Relaxed structures from a DFT study of a Si vacancy near the interface of HfO2/SiO2 on Si(110)

They can include metastable forms and reference structures, such as a clean host or a free molecule. Learned potentials proposed many of the starting structures, and made any amorphous part.

A periodic cell (H8Hf68O260Si243), relaxed in HSE06:
579
Lattice="10.8885 11.549 0 -10.8885 11.549 0 -0.6497 0.8591 35.8661" pbc="T T T"
Si 2.396 5.906 0.19
Si 2.396 17.441 0.2
Si -2.871 6.061 0.283
Si -4.184 8.035 0.28
Si 1.17 7.964 0.33
Si 6.727 8.029 0.294
Si -8.354 9.906 0.266
Si 2.549 9.91 0.261
Si -2.866 17.593 0.324
Si 1.17 19.496 0.341
Si -2.989 10.095 0.366
Si 7.916 10.091 0.376
Si -4.124 15.56 0.387
Si 6.772 15.564 0.374
Si -2.776 13.649 0.548
Si -8.3 13.74 0.509
Si 2.595 13.732 0.496
Si 1.109 3.994 0.566
Si -9.649 11.826 0.588
Si 1.238 11.824 0.577
Si -4.388 11.985 0.558
Si 6.514 11.984 0.56
Si 8.117 13.653 0.557
Si 1.109 15.532 0.578
Si 3.933 6.024 2.089
Si 3.928 17.562 2.105
Si -5.601 7.972 2.191
Si 5.314 7.965 2.208
Si -7.017 9.858 2.244
Si 3.901 9.86 2.236
Si -1.546 6.051 2.26
Si -0.168 7.995 2.295
Si -1.573 9.928 2.299
Si -5.541 15.672 2.301
Si 5.357 15.669 2.292
Si -1.551 17.576 2.315
Si -0.162 19.512 2.314
Si -1.55 21.453 2.305
Si -5.72 11.814 2.428
Si 5.194 11.813 2.436
Si -6.963 13.786 2.421
Si 3.94 13.78 2.4
Si -0.114 0.224 2.483
Si -1.44 2.157 2.465
Si -0.199 4.124 2.463
Si -0.116 11.779 2.471
Si -1.453 13.701 2.454
Si -0.19 15.655 2.486
Si 2.595 6.061 4.108
Si 2.606 17.585 4.144
Si -2.91 6.081 4.158
Si 6.618 7.949 4.191
Si -4.293 7.972 4.159
Si 1.208 7.976 4.209
Si -8.32 9.847 4.231
Si -2.927 9.895 4.234
Si 2.603 9.875 4.221
Si 8.001 9.863 4.243
Si 6.671 15.681 4.237
Si -2.888 17.596 4.244
Si 1.197 19.488 4.238
Si 1.216 4.167 4.308
Si -9.643 11.788 4.344
Si -4.301 11.821 4.294
Si 1.261 11.799 4.32
Si 6.664 11.801 4.272
Si -2.92 13.729 4.284
Si 8.002 13.734 4.312
Si -8.364 13.774 4.304
Si 2.563 13.765 4.295
Si -4.247 15.676 4.258
Si 1.219 15.691 4.339
Si -1.55 6.077 6.047
Si 3.896 6.043 6.094
Si -5.592 7.945 6.116
Si -0.149 7.97 6.127
Si 5.277 7.951 6.125
Si -1.533 9.882 6.14
Si 3.997 9.914 6.147
Si 3.94 17.575 6.122
Si -0.167 0.252 6.201
Si -1.496 2.207 6.24
Si -0.195 4.176 6.18
Si -6.955 9.87 6.164
Si -0.165 11.808 6.164
Si 5.368 11.849 6.212
Si -5.69 11.857 6.206
Si -1.528 13.736 6.195
Si 3.97 13.748 6.177
Si -5.636 15.671 6.162
Si -0.163 15.669 6.244
Si 5.332 15.664 6.165
Si -1.531 17.586 6.167
Si -0.147 19.491 6.176
Si -1.525 21.411 6.176
Si -7.082 13.815 6.264
Si -2.815 6.022 8.002
Si 2.525 6.055 8.041
Si -4.227 7.92 8.027
Si 1.261 8.031 8.015
Si 2.614 9.926 8.047
Si 1.238 11.823 8.025
Si 6.6 7.928 8.06
Si -8.306 9.887 8.101
Si -2.92 9.871 8.052
Si 7.982 9.853 8.098
Si -9.682 11.824 8.085
Si -4.279 11.807 8.075
Si 6.755 11.872 8.149
Si -2.9 13.725 8.119
Si 2.594 13.746 8.081
Si -4.274 15.642 8.08
Si 6.717 15.646 8.084
Si -2.909 17.57 8.066
Si 2.594 17.568 8.084
Si 1.233 19.506 8.084
Si -8.539 13.895 8.199
Si 1.22 15.656 8.158
Si 0.868 4.39 8.26
Si 8.209 13.824 8.295
Si -1.081 5.807 9.595
Si -5.579 7.884 9.949
Si -0.121 7.939 9.889
Si -1.529 9.84 9.942
Si -0.18 11.757 9.859
Si -1.479 17.572 9.924
Si -0.174 23.314 9.943
Si 3.838 5.928 10.011
Si 5.204 7.883 9.964
Si -6.947 9.818 10.046
Si 3.919 9.855 10.017
Si -5.656 11.785 9.975
Si 5.292 11.777 9.986
Si -7.067 13.713 10.038
Si -1.487 13.696 10.021
Si 3.923 13.713 10.021
Si -5.631 15.591 10.006
Si 5.349 15.597 10
Si 3.95 17.496 10.034
Si -0.133 19.495 9.99
Si -1.54 21.397 10.007
Si -0.158 15.646 10.084
Si -1.182 2.311 10.342
Si -2.514 5.845 11.543
Si -3.995 7.768 11.673
Si 1.139 11.731 11.739
Si 1.217 7.84 11.815
Si 6.663 7.856 11.788
Si -9.734 11.612 11.797
Si -4.235 11.763 11.84
Si 2.399 13.716 11.846
Si -4.075 15.566 11.797
Si 6.929 15.568 11.766
Si -2.832 17.535 11.797
Si 0.687 3.765 11.946
Si 2.314 5.782 11.854
Si -2.834 9.817 11.905
Si 2.511 9.821 11.936
Si 8.011 9.79 11.946
Si 6.676 11.742 11.859
Si -8.584 13.64 11.865
Si 1.256 19.375 11.891
Si -8.314 9.76 11.997
Si -2.802 13.607 11.973
Si 8.104 13.572 12.026
Si 2.576 17.466 11.99
Si 1.05 15.606 12.128
Si -5.589 15.637 13.492
Si 5.453 15.666 13.505
Si -5.348 7.937 13.587
Si -5.754 11.97 13.595
Si 5.155 11.964 13.6
Si -7.107 13.868 13.598
Si 3.898 13.909 13.568
Si -1.57 5.93 13.681
Si 3.894 5.926 13.699
Si -0.08 7.754 13.739
Si 5.288 7.954 13.65
Si -6.685 9.845 13.717
Si 4.069 9.913 13.718
Si -0.122 11.704 13.679
Si -0.177 23.218 13.704
Si -1.379 9.676 13.813
Si -1.627 17.509 13.789
Si 4.134 17.552 13.772
Si -0.09 19.285 13.78
Si -1.431 21.181 13.845
Si -0.518 3.894 14.143
Si -1.673 13.429 14.091
Si 9.152 13.383 14.147
Si -0.445 15.517 14.131
H -2.702 6.181 14.619
O -9.706 11.859 14.667
O 1.231 11.867 14.661
H -5.05 12.286 14.843
O -4.424 8.278 14.897
H 5.841 12.191 14.873
H -2.6 17.713 14.897
O 6.241 8.24 14.968
O 0.822 7.767 15.147
O -7.616 14.289 15.137
O 3.357 14.365 15.09
O 3.393 5.432 15.223
O 5.702 15.516 15.175
O -5.318 15.55 15.16
O 0.808 19.259 15.188
O -2.221 20.783 15.243
O -2.093 9.345 15.27
O -6.91 9.55 15.337
O 3.817 9.711 15.343
O 3.595 17.051 15.279
O 8.197 12.932 15.429
O -2.64 13.005 15.385
O 0.226 4.167 15.62
O 0.234 15.76 15.642
Si -6.837 15.581 15.817
Si 4.179 15.599 15.824
Si 7.196 9.137 15.914
Si -3.577 9.21 15.901
O 6.795 10.703 16.114
O -4.036 10.766 16.058
Si -9.627 11.463 16.213
Si 1.245 11.51 16.224
O 0.433 10.119 16.33
O 0.444 21.624 16.326
Si 0.913 8.588 16.526
Si 0.932 20.101 16.55
Si 7.573 12.034 16.643
Si -3.273 12.105 16.601
Si -7.404 9.819 16.831
O -8.144 11.26 16.797
Si 3.423 9.883 16.878
O 2.677 11.322 16.932
O 0.487 12.656 17.009
O -10.356 12.572 17.068
O 2.438 20.159 17.132
Si -0.149 4.443 17.158
O 2.404 8.642 17.153
Si -0.149 16.021 17.178
O -1.508 5.321 17.325
O 7.141 8.413 17.339
O -3.696 8.483 17.323
O -1.505 16.901 17.343
O -6.876 15.488 17.408
O 4.097 15.466 17.412
O -4.351 12.937 17.507
O 6.509 12.883 17.544
O -0.061 8.005 17.647
O -2.11 11.612 17.618
O 8.758 11.556 17.64
O -0.025 19.546 17.697
O -0.467 3.097 17.985
O 1.028 5.208 17.964
O -0.48 14.683 18.012
O 1.034 16.775 17.987
O -6.367 9.871 18.073
O 4.503 9.883 18.082
Si 0.485 1.88 18.402
Si 0.475 13.453 18.386
O -3.843 5.864 18.618
Si -2.255 5.721 18.679
Si -2.251 17.279 18.702
O -3.84 17.403 18.654
O -8.952 13.831 19.005
O 1.933 13.845 18.984
O -1.909 7.298 19.122
Si -4.369 13.331 19.088
Si 6.512 13.316 19.112
O -1.907 18.856 19.145
Hf -4.033 7.916 19.15
Si -0.413 7.977 19.201
Hf -4.039 19.459 19.185
Si -0.405 19.519 19.241
O -3.583 14.696 19.328
O 7.291 14.691 19.319
Hf -7.235 15.247 19.329
Hf 3.66 15.244 19.32
Hf -1.767 11.111 19.474
Hf 9.127 11.102 19.5
Si 1.229 5.506 19.566
Si -6.665 9.463 19.634
Si 4.222 9.466 19.644
O -0.108 12.545 19.629
Si 1.234 17.05 19.592
O -0.115 1 19.657
O -6.111 7.89 19.659
O 4.771 7.891 19.669
O -5.876 13.589 19.73
O 2.812 5.536 19.799
O 5.007 13.578 19.751
O 2.82 17.082 19.807
O 0.575 6.951 19.949
O -0.516 9.413 19.939
O -3.173 9.6 19.862
O 7.718 9.598 19.877
O -3.622 12.143 19.948
O 7.277 12.147 19.984
O 0.574 18.488 19.997
O -0.509 20.957 19.976
O -1.903 4.96 20.064
O -8.153 9.784 20.116
O 2.735 9.786 20.128
O -1.894 16.516 20.084
O 0.558 4.339 20.453
O 0.565 15.879 20.473
O -5.877 16.321 20.492
O 5.015 16.317 20.487
Hf -3.899 4.532 20.706
O -5.656 10.121 20.706
O 5.24 10.117 20.712
Hf -3.899 16.084 20.71
O -4.187 6.703 20.994
O -4.194 18.252 21.014
Hf -9.277 12.998 21.07
Hf 1.61 13.002 21.057
O -7.885 14.483 21.119
O 3.002 14.482 21.11
Hf 4.49 6.631 21.421
Hf 4.496 18.179 21.412
O -1.857 11.271 21.512
O 9.034 11.257 21.538
Hf -3.978 10.747 21.579
Hf 6.912 10.743 21.6
O -7.714 12.017 21.79
O 3.168 12.019 21.788
Hf -0.798 4.638 21.908
Hf -0.796 16.2 21.922
O 3.09 7.955 22.023
O -10.163 11.187 21.988
O 0.718 11.187 21.975
Hf -6.297 13.638 21.97
Hf 4.587 13.638 21.969
O 3.094 19.502 22.014
O -1.347 7.443 22.082
Hf -8.399 9.982 22.13
Hf 2.481 9.986 22.135
O -4.5 14.597 22.053
O 6.388 14.598 22.052
O -1.347 18.977 22.105
Hf -0.9 9.424 22.217
Hf -0.898 20.962 22.241
O -2.812 5.015 22.501
O -2.82 16.56 22.513
O -3.103 9.198 22.578
O -5.229 11.99 22.617
O 5.654 11.992 22.621
O -3.099 20.738 22.599
O -1.446 2.863 22.692
O -1.441 14.422 22.7
O 1.012 2.148 22.82
O 3.393 5.565 22.786
Hf -3.153 7.11 22.794
O 1.013 13.694 22.811
O 3.404 17.116 22.785
Hf -3.159 18.653 22.814
O 0.943 8.769 22.93
O 0.952 20.316 22.936
O 0.511 5.539 22.967
O 0.524 17.086 22.98
O -5.28 7.386 23.09
O 5.601 7.383 23.1
Hf -0.75 12.417 23.229
Hf 10.139 12.412 23.237
Hf 1.775 6.963 23.44
Hf 1.785 18.514 23.443
O -7.133 14.43 23.711
Hf -3.314 14.444 23.746
O 3.753 14.434 23.709
Hf 7.573 14.436 23.744
O -7.102 10.004 23.752
O 3.778 10.008 23.756
O -1.101 10.482 23.879
O -2.654 12.518 23.878
O 8.231 12.51 23.882
O -1.091 22.028 23.898
O 5.977 16.223 24.446
O -4.915 16.225 24.451
Hf -6.88 16.379 24.526
Hf 4.013 16.379 24.524
Hf -6.005 8.477 24.614
Hf 4.871 8.479 24.617
O -4.608 10.113 24.627
O 6.274 10.113 24.627
Hf -5.924 11.663 24.569
Hf 4.959 11.665 24.571
O -2.557 6.707 24.739
Hf -8.98 13.837 24.732
Hf 1.906 13.842 24.726
O 3.326 7.096 24.826
O -4.838 13.405 24.796
O 6.049 13.406 24.798
O -2.555 18.245 24.752
O 3.337 18.648 24.825
O -10.692 12.693 25.006
O 0.196 12.694 25
O 3.124 12.324 25.25
O 2.088 4.27 25.262
O -7.761 12.317 25.252
O 2.091 15.822 25.263
O 0.685 6.791 25.35
Hf -2.614 10.532 25.404
Hf 8.27 10.527 25.409
O 0.691 18.344 25.357
O -2.944 3.506 25.64
O -2.948 15.057 25.646
Hf -3.741 5.435 26.005
O -5.025 7.076 25.994
O -1.209 9.191 25.984
Hf -3.746 16.984 26.016
O -5.029 18.627 25.996
O -1.222 20.727 25.992
Hf -1.094 7.317 26.108
Hf -1.091 18.858 26.117
O -1.99 12.016 26.466
O 8.902 12.009 26.47
O -6.383 9.221 26.586
O 4.495 9.22 26.586
O -5.645 11.801 26.631
O 5.236 11.801 26.63
O 3.893 5.406 26.651
Hf -4.455 13.886 26.74
Hf 6.436 13.888 26.741
O 3.896 16.957 26.652
Hf 1.755 5.673 26.796
Hf 1.759 17.223 26.799
O -9.289 13.598 26.881
O 1.595 13.603 26.878
Hf -0.098 12.079 27.046
O -3.531 9.861 27.077
O 7.35 9.865 27.082
Hf -10.986 12.072 27.051
O -6.486 14.11 27.204
O 4.406 14.111 27.206
O -2.304 6.127 27.317
O -2.307 17.675 27.328
O -9.156 10.831 27.375
O 1.731 10.836 27.368
Hf -7.642 12.347 27.407
Hf 3.243 12.352 27.405
O -4.662 15.815 27.411
O 6.231 15.817 27.405
Hf -6.432 7.333 27.457
Hf 4.451 7.33 27.457
O 0.146 4.68 27.572
O 2.437 7.539 27.604
O 0.146 16.234 27.574
O 2.443 19.088 27.607
Hf -5.181 10.205 27.909
Hf 5.696 10.205 27.909
O -0.134 7.425 27.975
O -0.133 18.973 27.985
Hf 1.113 9.044 28.269
Hf 1.117 20.588 28.279
Hf -6.49 15.732 28.43
Hf 4.401 15.736 28.427
O -0.425 1.767 28.477
O 2.46 4.556 28.469
O -0.491 10.474 28.485
O -4.067 13.178 28.511
O 6.832 13.168 28.506
O -0.427 13.32 28.476
O 2.462 16.105 28.471
O -0.489 22.013 28.498
Hf 1.036 3.053 28.699
Hf 1.034 14.605 28.699
O -5.552 8.504 28.933
O 5.328 8.503 28.93
Hf -1.119 5.683 28.978
O -6.606 11.435 29.01
O 4.278 11.437 29.008
Hf -1.121 17.234 28.987
O -5.988 17.612 29.029
O 4.906 17.613 29.03
O -8.259 13.384 29.26
O 2.627 13.386 29.258
O -2.632 4.63 29.726
O -2.843 11.303 29.674
O 8.056 11.299 29.686
O -2.635 16.181 29.734
Si -1.374 10.66 29.842
Si -1.361 22.213 29.86
Si -3.582 12.712 29.966
Si 7.313 12.707 29.965
O 0.195 4.351 30.136
O 1.741 8.973 30.074
O 0.194 15.902 30.138
O 1.745 20.513 30.083
O -1.66 9.184 30.327
O -6.222 14.848 30.338
O 4.669 14.848 30.333
O -1.63 20.75 30.39
O -1.166 6.755 30.641
Hf -5.53 7.233 30.636
Hf 5.356 7.236 30.632
Hf -6.791 12.69 30.585
Hf 4.099 12.694 30.581
O -2.562 13.752 30.633
O 8.328 13.752 30.633
O -1.171 18.307 30.65
O -0.483 11.503 30.886
O -4.867 12.462 30.902
O 6.023 12.461 30.896
O -0.465 23.075 30.884
O -3.669 7.582 31.043
O -3.672 19.148 31.025
Si -2.72 3.754 31.069
Si -2.722 15.301 31.075
Si -2.105 7.925 31.203
Si -2.108 19.473 31.223
O -6.898 8.4 31.386
O 3.986 8.404 31.378
Si 2.395 8.507 31.496
Si 2.399 20.049 31.506
O 0.422 13.88 31.648
O 0.433 2.341 31.665
Si 0.049 3.921 31.71
Si 0.048 15.463 31.71
Si -5.702 15.61 31.728
Si 5.189 15.608 31.724
O -6.049 17.159 31.704
O 4.834 17.155 31.704
O 1.782 7.071 31.919
O -4.105 15.459 31.882
O 6.786 15.464 31.875
O 1.788 18.612 31.932
O -1.504 4.099 32.106
O -7.601 11.803 32.134
O 3.286 11.807 32.127
Si -11.111 12.476 32.149
Si -0.231 12.467 32.14
O -1.504 15.644 32.11
O 1.089 4.694 32.671
O -1.88 8.37 32.742
O 2.005 9.539 32.662
O 1.091 16.231 32.673
O 2.006 21.084 32.668
O 4.435 14.691 32.849
O -1.919 19.874 32.779
O -6.464 14.703 32.855
O -1.607 12.695 32.952
O 9.288 12.699 32.959
Si -8.609 11.049 33.148
Si 2.278 11.054 33.141
O -10.032 11.801 33.124
O 0.853 11.802 33.115
Si 1.276 6.23 33.19
Si 1.281 17.764 33.198
O -0.19 6.655 33.686
O -0.185 18.189 33.693
Si -1.311 7.725 34.084
Si -1.312 19.245 34.111
O 2.26 6.454 34.481
Si -1.919 12.749 34.528
Si 8.977 12.754 34.536
Si -6.528 14.668 34.481
Si 4.368 14.658 34.477
O 2.262 17.984 34.492
O -8.15 10.965 34.713
O 2.742 10.973 34.704
O -2.491 6.954 34.87
H -5.725 8.875 34.948
O -2.708 11.386 34.932
O 8.197 11.387 34.943
O -2.463 18.462 34.929
O -0.629 8.873 35
H 5.178 8.859 34.968
O -5.849 13.3 35.038
O 5.047 13.294 35.042
O -2.732 14.089 34.956
O 8.162 14.093 34.964
O -8.065 14.682 34.977
O 2.827 14.674 34.962
O -5.761 16.014 34.982
O 5.134 16.006 34.974
O -0.631 20.405 35.013
O -0.496 12.85 35.244
O -0.491 1.317 35.254
H -0.481 4.673 35.292
H -0.489 16.211 35.311
